Calculated properties

* monolayer of MoS2, then modified (S replaced by F: 2.9 per nm²), recoil ejection of MoF from the surface, kick along the outward normal to the group MoF as a whole with ligands that it shared with its neighbours, which has 5 Mo-S and 1 F-Mo bonds to the surface and whose Mo lies 1.53 Å below the highest atom, 1.40 nm² cell at 0 K, one trajectory after a recoil of 14.24 eV: r²SCAN molecular dynamics greatest force pulling the MoF back 10.82 eV/Å, rise of the MoF at the greatest force 0.68 Å, angle of its flight from the normal (as the MoF comes clear) 39 degrees, kinetic energy of its lateral motion (as the MoF comes clear) 0.37 eV, kinetic energy of its rotation and vibration (as the MoF comes clear) 0.19 eV, kinetic energy of the slab (as the MoF comes clear) 2.23 eV